First-principles data

surface-hydroxylated m-HfO2(-111) (2.3 OH_t and 2.3 OH_br per nm²), surface O atom (bonded to Hf, and to W of the adsorbate; 0.2 Å above the adsorbate-free surface's top heavy atom) beside reacted WCl6 (split into Cl5W (on Hf and O) and Cl (on Hf)), surface coverage 0.76 nm⁻² / r2SCAN on r2SCAN+rVV10 geometries (remark: other products may be lower; less sure, as electrons probably drifted into a level that the hole pulls down) / q_Bader(O) with the core hole (hole charge included): -0.67 e
Ti(NMe2)4 adsorbed on bare Pd(111), coverage 0.95 per nm², intact / r2SCAN+rVV10 / net QTAIM charge of the adsorbate: 0.33 e / ΔΦ: -1.97 eV
zinc blende GaP, Os incorporated on the Ga sublattice, spin-polarized, total moment 1 μB at charge state 0 and 2 μB at charge state -1 / HISS (remark: the spin is unsure; such values missed their lab check) / photoluminescence linewidth at 0 K for recombination of a conduction-band electron with the defect in charge state 0: 0.15 eV / FWHM at 0 K of the luminescence from hole capture by a centre of charge -1: 0.15 eV
gas-phase dissociative electron attachment e⁻ + MnCp(CO)2(CNMe) → Mn(CO)2(CNMe)⁻ + Cp, CNMe: methyl isocyanide / B2GP-PLYP-D3(BJ)//ωB97X-D3(BJ) (remark: not checked against measurements; the double hybrid and the other functionals disagree) / thermochemical reaction threshold ΔE(0 K): 5.53 eV
reaction Rh(MeCp)(chd)* → Rh(MeCp)* + chd* on Rh(100), chd: 1,3-cyclohexadiene / RPBE//rev-vdW-DF2 (remark: this method puts whole depositions too far uphill; an adsorbed state has a lower form, perhaps behind a barrier; a ligand is bound by another atom than usual; an adsorbate's ring lies on the surface, and has nearly left its metal) / reaction energy relative to isolated adsorbed species, without coadsorbate interactions: -1.64 eV
Ru2Al3 [I4/mmm], Sn incorporated on the Al sublattice, lowest-energy inequivalent site, rich limits bounded by the elemental phases or spontaneous vacancy formation, competing compounds not considered / PBEsol on r2SCAN geometries (remark: not checked against measurements) / Sn impurity formation energy in the Ru-rich limit, referenced to bulk Sn: -0.07 eV / Sn impurity formation energy in the Al-rich limit, referenced to bulk Sn: 1.05 eV
gaseous BH2(NMe2), name: (dimethylamino)borane / G0W0@ωB97X-D3(BJ)//ωB97X-D3(BJ) / binding energy of occupied level 7 counted down from the HOMO, degenerate levels counted once: 16.0 eV / binding energy of occupied level 8 counted down from the HOMO, degenerate levels counted once: 16.1 eV / binding energy of occupied level 9 counted down from the HOMO, degenerate levels counted once: 17.7 eV
splitting of chemisorbed CH2N into adsorbed HCN and a hydrogen adatom on Al-terminated Ni2Al3(10-11) / r2SCAN+rVV10//rev-vdW-DF2 (remark: not checked against measurements) / reaction energy relative to isolated adsorbed species, without coadsorbate interactions: 0.20 eV
bilayer of GaSe-type GaInS2 (S-In-Ga-S from the bottom) on GaSe in AbbA BaaB stacking, stacking order: bottom → top, anions: uppercase, in-plane lattices: strained to match / r2SCAN+rVV10 (remark: not checked against measurements) / distance from the top atomic plane of the lower layer to the bottom atomic plane of the upper layer: 3.212 Å / electrostatic potential offset between vacuum plateaus (top minus bottom): 328.4 mV / interlayer shear mode frequency in the rigid-layer approximation: 13.6 cm^-1 / layer-breathing phonon frequency with the layers treated as rigid: 26.8 cm^-1 / electron transfer from the bottom layer to the top layer: 1.34 ×10¹² cm⁻²
interstitial H near the interface of Al2O3 on cation-terminated In0.5Ga0.5As(001), 0.1 Å into the amorphous Al2O3 from interface 1, the upper cation-terminated (001) face of In0.5Ga0.5As against Al2O3, bonded to 1 O at charge +1, bonded to 1 O at charge -1 / HSE06 (remark: one site in one model; one charge is only metastable; the H stays a proton, with its electrons on the stack's own atoms; this method missed its lab check) / thermodynamic charge transition level ε(+1/0) referenced to the In0.5Ga0.5As valence band maximum: 1.19 eV / (+1/0) charge transition level below the CBM of In0.5Ga0.5As: -0.67 eV / (+1/0) charge transition level above the a-Al2O3 VBM: 3.55 eV / CTL (+1/0) depth below the a-Al2O3 CBM: 1.89 eV / thermodynamic charge transition level ε(+1/-1) referenced to the In0.5Ga0.5As valence band maximum: 1.00 eV / (+1/-1) charge transition level below the CBM of In0.5Ga0.5As: -0.48 eV
amorphous indium-gallium oxide (1:2 In:Ga), O atom (neighbours Ga at 1.91 Å (which has 4 O), Ga at 1.96 Å (5 O), In at 2.15 Å (4 O); 5.92 Å from the defect) at an O vacancy holding one H (charge 0; as H on metal; the missing O was bonded to 3 Ga; nearest metals Ga at 1.6 Å, Ga at 2.2 Å, Ga at 2.6 Å, Ga at 2.8 Å and Ga at 3.1 Å) / r2SCAN (remark: not checked against measurements; a learned potential made the glass; this form is never the stable one in HSE06) / ¹⁷O a_iso: -51.8 MHz / principal ¹⁷O hyperfine coupling constant of smallest magnitude: -38.1 MHz / principal ¹⁷O hyperfine coupling constant of intermediate magnitude: -38.5 MHz / largest-magnitude ¹⁷O A-tensor principal component: -78.6 MHz
one In atom adsorbed on 2% biaxially tensile-strained free-standing pristine monolayer 1H-WSe2 / RPBE on r2SCAN+rVV10 geometries (remark: the same calculation in r2SCAN+rVV10 missed its lab check) / E_bind at the most favourable binding site, free-atom reference, positive when bound: 0.33 eV / energy at the penetration transition state, referenced to the free atom: 4.52 eV
amorphous indium-gallium oxide (3:1 In:Ga), Ga atom (bonded to 4 O; to 5 O without the defect; 2.38 Å from the defect) at an O vacancy holding one H (charge +1; as H on metal; the missing O was bonded to 2 In and 2 Ga; nearest metals Ga at 1.9 Å, In at 2.3 Å, Ga at 2.4 Å, In at 2.5 Å and Ga at 3.4 Å) / LAK on r2SCAN geometries (remark: such values missed their lab check; a learned potential made the glass; the structure isn't a minimum in HSE06; includes a lasting rearrangement of the glass) / quadrupole interaction constant C_Q of the ⁷¹Ga nucleus: 16.6 MHz
non-crystalline In–Ga–Zn oxide with [In]:[Ga]:[Zn] = 1:4:1, O atom (neighbours Ga at 1.82 Å (which has 4 O), Ga at 1.87 Å (4 O), Ga at 2.19 Å (5 O); 2.62 Å from the defect) at an O vacancy (charge +2; the missing O was bonded to 2 Ga and 1 Zn; nearest metals Ga at 1.6 Å, Ga at 2.4 Å, Zn at 2.7 Å, Ga at 3.0 Å and Ga at 3.5 Å), 1 eV broadening, energies calibrated against the measured ZnO peak / r2SCAN with half a core hole (remark: not checked against measurements; a learned potential made the glass; includes a lasting rearrangement of the glass) / oxygen K-edge photoabsorption cross section at peak 1 of 3: 0.96 Mb / O K-edge XANES peak height (absolute cross section, 2nd of 3 peaks): 1.15 Mb / absolute height of the 3rd of 3 oxygen K-edge absorption peaks: 0.83 Mb
reaction Ir(C2H4)2(Cp)* → Ir(C2H4)(Cp)* + C2H4* on Ir(111) precovered with 5.0 O per nm², supercell area of 1.61 nm² / optB88-vdW//rev-vdW-DF2 (remark: the same calculation in rev-vdW-DF2 missed its lab check on clean surfaces' barriers) / Ea from the adsorbed reactant: 1.37 eV
Al2O3 on 4H-SiC(0001), Si atom (bonded to 1 H at 1.76 Å and 3 C at 1.83 to 1.87 Å; bonded to the added H; 6.1 Å into the 4H-SiC from the interface at the Si face (0001) of 4H-SiC) at interstitial H (charge +1; 4.6 Å into the 4H-SiC from the interface at the Si face (0001) of 4H-SiC) in a stack / HSE06 ΔSCF (remark: atoms' shifts narrowly missed their lab check; one small model of the interface; the frozen core made Si's shifts 12% too large in test molecules) / ΔEB(Si 2p) relative to the same atom in the defect-free system: 1.16 eV
monoclinic ZrO2 [P21/c], Li on Zr's site, charge -2, spin 1/2, about C1 symmetry, nucleus: Zr with 7 O at 2.05 to 2.25 Å, 2.23 Å from the atom with the most spin / DD-PBE0 on HSE06 geometries (remark: this charge is never the stable one) / quadrupolar coupling constant of ⁹¹Zr: -26.2 MHz / Voronoi spin population of the atom: -0.013 electrons
non-crystalline In–Ga–Zn oxide with [In]:[Ga]:[Zn] = 1:2:1, O atom (bonded to 2 In, 1 Ga and 1 Zn; 2.66 Å from the defect) at an O vacancy (charge +2; the missing O was bonded to 1 In and 2 Ga; nearest metals In at 2.4 Å, Ga at 2.4 Å, Zn at 2.7 Å, Zn at 2.8 Å and Zn at 3.0 Å) / LAK on r2SCAN geometries (remark: such values missed their lab check; a learned potential made the glass) / ¹⁷O quadrupolar coupling constant C_Q: 2.49 MHz
RhAl [Pm-3m], Co incorporated on the Al sublattice / PBEsol on r2SCAN geometries (remark: not checked against measurements) / Co impurity formation energy, referenced to bulk Co and bulk Al: 2.35 eV
IrAl [Pm-3m], He trapped at a vacancy of Ir, He next to 8 Al and 6 Ir / r2SCAN+rVV10 on rescaled r2SCAN geometries (remark: not checked against measurements; the real crystal is probably full of vacancies, unlike this ideal one) / vacancy trapping energy of interstitial helium neglecting zero-point energy (positive when trapping is favorable): 4.36 eV / He–vacancy binding energy (relative to interstitial He, positive for attraction, with r2SCAN ZPE correction): 4.40 eV
reaction SiH3Cl* → SiH3* + Cl* on Ni-terminated δ-Ni2Si(100) (axes b < a < c) precovered with 2.9 CH2CHCH2 per nm², supercell area of 1.05 nm² / harmonic transition-state theory on r2SCAN+rVV10//rev-vdW-DF2 (remark: the same calculation in rev-vdW-DF2 missed its lab check on clean surfaces' barriers; the layer rearranges into a higher form than its reference, and a lower one may exist; the barrier may be too high, as the path starts above the reactants' lowest state; the barrier may be too low, as DFT didn't follow the whole path) / log10 of the forward rate coefficient in s⁻¹ at 200 °C: 3.6 / log10 of the forward rate coefficient in s⁻¹ at 300 °C: 5.1 / log10 of the forward rate coefficient in s⁻¹ at 400 °C: 6.2 / log10(k_rev/s⁻¹) at 300 °C, per site at unit coverages: 0.8
amorphous indium-gallium oxide (2:1 In:Ga), O atom (neighbours Ga at 2.00 Å (which has 5 O), In at 2.03 Å (5 O), In at 2.22 Å (6 O); 2.71 Å from the defect) at an O vacancy (charge 0; the missing O was bonded to 2 In and 1 Ga; nearest metals In at 1.7 Å, Ga at 1.9 Å, In at 2.4 Å, In at 3.4 Å and In at 3.4 Å), 1 eV broadening, energies calibrated against the measured ZnO peak / LAK with a full core hole on r2SCAN geometries (remark: not checked against measurements; a learned potential made the glass; it may ionize in a larger cell) / oxygen K-edge photoabsorption cross section at peak 1 of 3: 0.74 Mb / O K-edge XANES peak height (absolute cross section, 2nd of 3 peaks): 0.95 Mb / absolute height of the 3rd of 3 oxygen K-edge absorption peaks: 0.29 Mb
gaseous MoCl4(thf)2, name: tetrachlorobis(tetrahydrofuran)molybdenum / ωB97M-V//ωB97X-D3(BJ) / Mo 4d contribution to the hole orbital after ionisation without geometry relaxation: 63 % / Cl 3p contribution to the hole orbital after ionisation without geometry relaxation: 34 % / root-mean-square radius of the orbital emptied on vertical ionisation: 1.7 Å
(0001)-oriented α-Al2O3 with a hydroxylated surface (15.3 bridging OH sites/nm²), band of the rock of CH3 bonded to Si (mixed with the bend of OH bonded to two Al; the highest in wavenumber of 3 such; 3 modes per cell) at the reacting site before the step O-SiMe3* + ZnEt2 → O-ZnEt* + SiMe3Et (earlier: SiMe3(NMe2) binds at O-H and loses NMe2 as HNMe2), 1.4 nm² surface cell / r2SCAN+rVV10 (remark: not checked against measurements) / integrated IR absorption intensity per cell, polarised along the surface normal: 8.4 km/mol
Si(100)-(2×1), with one F on each dimer atom, etch step (*Si)2(*SiF)SnF + HF(g) → (*Si)2SnF2 + *SiHF (HF breaking the Sn-Si dimer bond; Sn in place of the reacting Si atom), 1.18 nm² cell / HSE06-D3(BJ)//r2SCAN+rVV10 with a ωB97M-V cluster correction (remark: r2SCAN+rVV10 missed its lab check on barriers) / ΔE‡ relative to the adsorbed reactants: 1.59 eV
4H-SiC, S incorporated on the C sublattice next to F at an interstitial site, 4H polytype, charge 0, Cs symmetry, atom: the defect's F, with 3 Si, 1 S and 4 C as neighbours / r2SCAN / on-site force constant along the stiffest axis (all other atoms fixed): 15.1 eV/Å² / middle eigenvalue of the on-site force-constant matrix with all other atoms held fixed: 13.9 eV/Å² / smallest eigenvalue of the on-site force-constant matrix with all other atoms held fixed: 13.0 eV/Å²
amorphous indium-zinc oxide (1:1 In:Zn), O atom (bonded to 3 In and 1 Zn at 1.99 to 2.34 Å), non-defective cell, melt-quench realization 5 / LAK on r2SCAN geometries (remark: such values missed their lab check; a learned potential made the glass) / ¹⁷O quadrupolar coupling constant C_Q: -2.45 MHz
MgO [Fm-3m], N on O's site next to Na on Mg's site, charge +1, spin 1/2, about Cs symmetry, nucleus: Mg with 6 O at 2.04 to 2.26 Å, 3.01 Å from the atom with the most spin, mean of 2 alike / PBEsol on HSE06 geometries (remark: this charge is never the stable one) / CQ(²⁵Mg): 5.15 MHz / Voronoi spin population of the atom: 0.006 electrons
LaCl3 bulk phase [P63/m], etch reaction LaCl3(s) + 2 NH3(g) → LaCl(NH2)2(g) + 2 HCl(g) / HSE06-D3(BJ)//r2SCAN+rVV10 (remark: only r2SCAN+rVV10 has a lab check's verdict) / overall reaction energy per atom removed: 6.54 eV
Ta substituting for Si at the (211) twin boundary in C11b MoSi2, most stable site, one solute atom per 0.85 nm² / r2SCAN / shortest Ta–Si interatomic distance involving the solute: 2.64 Å / shortest Ta–Mo interatomic distance involving the solute: 2.69 Å / Bader charge of the Ta solute: 1.04 e / Hirshfeld-partitioned magnetic moment of solute Ta: 0.00 μB / V_Vor(Ta solute): 15.6 Å3
SiCl2F2 on Si-terminated HfSi(210) (b < c < a setting) / r2SCAN+rVV10//rev-vdW-DF2 (remark: the same calculation in rev-vdW-DF2 missed its lab check on binding energies) / harmonic Gibbs free energy of adsorption at 10 Pa and 200 °C: 0.62 eV / harmonic Gibbs free energy of adsorption at 10 Pa and 300 °C: 0.86 eV / harmonic Gibbs free energy of adsorption at 10 Pa and 400 °C: 1.09 eV
Ag [Fm-3m], vacancy-mediated migration of Sc, occupying the Ag lattice site, associated with a missing Ag atom / optB86b-vdW on r2SCAN geometries (remark: not checked against measurements) / 3D migration barrier: 0.64 eV / peak energy of the highest impurity–vacancy exchange step, measured from the most strongly bound impurity–vacancy pair: 0.64 eV / Eb(solute–vacancy), with Eb > 0 for attraction: -0.01 eV